First-principles data

| compound | symmetry | functional | calculated direct gap E_g,dir [eV] |
|---|---|---|---|
| Pb3SnO6 | R-3 | RS-DDH | 2.554 |